At the r²SCAN level, Cu2GeTeSe2 (101) (No. 44) (remark: on the Cu2Ge side of (101), C next to Cu, O to Ge) shows an energy of CO2's fragments side by side in r2SCAN of 1.19 eV.